DFT results

Within r2SCAN+SOC, ScPt6In [P4/mmm] is found to have an electronic DOS in a window of about ±0.2 eV centered on the Fermi energy of 0.664 states/eV per atom.
CaCoMnGe2 [I-4m2] (+0.5% biaxial strain in the (001) plane) was studied in r²SCAN, where its lowest optical-branch frequency at the BZ center (negative for an imaginary mode) equals -295.0 1/cm.
Within HSE06, LaCuAl2Ga [I4mm] (+1.5% biaxial strain in the (001) plane) (remark: without LO-TO splitting) is found to have an ω_max(Γ) of 280 1/cm.
Within rVV10, HfVS2Te2 [P-3m1] is found to have a calculated density of 6.437 g/cm^3, a ⟨dNN⟩ of 2.674 Å, an a of 3.651 Å, a c of 12.26 Å and an average nearest-neighbor distance at the 6-coordinate V site of 2.470 Å.
Nb4Co3Ir [I4/mmm] (-3% uniaxial strain along [110]) was studied in r2SCAN+SOC, where its electronic DOS in a window of about ±0.2 eV centered on the Fermi energy equals 0.942 states/eV per atom, its strain-induced change in total energy equals 3.130 meV per atom and its σ_uniaxial (tensile > 0) equals -2.171 GPa.
LaPt2Al2 [P4/mmm] (on the lattice of LaPt2Zn2) was studied in vdW-DF3-opt2, where its electronic DOS in a window of about ±0.2 eV centered on the Fermi energy equals 0.604 states/eV per atom.
CsClF6 [R-3m] (+1% uniaxial strain along [11-20]) was studied in r²SCAN, where its calculated density equals 3.261 g/cm^3, its ⟨dNN⟩ equals 1.976 Å, its minimum first-shell coordination distance d_min of Cl equals 1.795 Å and its distance from chlorine to the furthest atom in its first coordination sphere equals 1.797 Å.
Within r²SCAN, SrRhO6I [P312] (remark: without LO-TO splitting) is found to have an ω_max(Γ) of 671 1/cm.
Within PBEsol, AlSc4InN6 [P3m1] is found to have a formation energy per atom of -1.52 eV atom⁻¹.
Au4Al3 [I4/mmm] was studied in EAM (force field) (remark: doubtful: it relaxed to a cell whose proportions differ from the given one's by over 8%), where its C11 equals 105.3 GPa, its C12 equals 118.4 GPa, its C13 equals 95.46 GPa, its C33 equals 119.1 GPa and its C44 equals 28.93 GPa.
Within r²SCAN, Hg2Zn3Se4Te [R3m] (-1% biaxial strain in the (0001) plane) is found to have a lowest optical-branch frequency at the BZ center (negative for an imaginary mode) of 16.29 1/cm.
Within vdW-DF2, In3AlP3Sb [Pmm2] (+3% biaxial strain in the (100) plane) (remark: without LO-TO splitting) is found to have an ω_max(Γ) of 314 1/cm.
Within PBEsol, HfRhPtSi [I-4m2] is found to have a calculated density of 13.84 g/cm^3, a ⟨dNN⟩ of 2.771 Å, an a of 3.943 Å, a c of 7.791 Å and an average nearest-neighbor distance at the 12-coordinate Si site of 2.777 Å.
Within PBEsol, Mg3Ca [Fm-3m] is found to have a formation energy per atom of -0.06 eV atom⁻¹.
SrYAuS3 [Cmcm] was studied in r²SCAN, where its lowest optical-branch frequency at the BZ center (negative for an imaginary mode) equals -28.75 1/cm, its one-third of the trace of the high-frequency dielectric tensor equals 6.417 and its isotropically averaged refractive index n(λ → ∞) equals 2.533.
Within HSE06, Au4BP [P4/mmm] is found to have an electronic DOS in a window of about ±0.2 eV centered on the Fermi energy of 0.378 states/eV per atom.
Sc2SnC [R-3m] was studied in PBEsol, where its bulk modulus B0 equals 99 GPa.
RbYIn2F6 [R3] (at 1.5 GPa) was studied in HSE06, where its lowest optical-branch frequency at the BZ center (negative for an imaginary mode) equals 37.81 1/cm.
Within r²SCAN, AlBPSb [P3m1] is found to have a conduction-band effective mass of 0.26 m_e.
MgYPdGa [F-43m] was studied in HSE06, where its formation energy per atom equals -0.73 eV atom⁻¹.
Within rVV10+SOC, Ni5Au [P4/mmm] is found to have a magnetic moment per atom of 0.46 μ_B/atom.
CsCl-type cobalt monosilicide (+0.5% uniaxial strain along [001]) was studied in MS0, where its volume equals 10.6 Å³ per atom.
Within rVV10, HfZr2S6 [C2/m] is found to have a hole eff. mass (directional harmonic avg.) of 0.704 m_e, a VRH shear modulus G of 24.82 GPa, an E_Hill of 61.51 GPa and a Poisson's ratio (Voigt–Reuss–Hill average) of 0.239.
Within HISS, Cs2Ag2SeTe [P-6m2] is found to have a volume of 35.3 Å³ per atom.
Within AM05, Pb2HgSnSe4 [R-3m] (remark: doubtful: it includes the strain energy of another functional's geometry) is found to have a formation energy per atom of -0.49 eV atom⁻¹.
Within TM, Fr2AgYBr2Cl4 [I4/mmm] is found to have a conduction-band effective mass of 0.34 m_e.
Within PBEsol, Ag4Zn2Ge [Cmmm] is found to have a lowest optical-branch frequency at the BZ center (negative for an imaginary mode) of 52.56 1/cm.
Ag2AuCu5 [Cmmm] was studied in r²SCAN, where its calculated density equals 11.03 g/cm^3, its ⟨dNN⟩ equals 2.636 Å, its a equals 7.473 Å, its unit-cell edge length b equals 7.709 Å, its c equals 3.818 Å and its average distance d_avg from Au to the 12 nearest atoms equals 2.715 Å.
Within HSE06, MgZnSn [P63mc] (remark: doubtful: it includes the strain energy of another functional's geometry) is found to have a formation energy per atom of -0.08 eV atom⁻¹.
akimotoite (MgSiO3) [R-3] (+1.5% uniaxial strain along [1-100]) was studied in r²SCAN, where its average Poisson strain equals -0.348 %.
Within PBEsol, InSnSb [P3m1] (-1.5% uniaxial strain along [0001]) is found to have a lowest optical-branch frequency at the BZ center (negative for an imaginary mode) of 86.74 1/cm.
Within r²SCAN, Ba2Tl2O5 [Ima2] (+2.4% biaxial strain in the (001) plane) (remark: without LO-TO splitting) is found to have an ω_max(Γ) of 562 1/cm.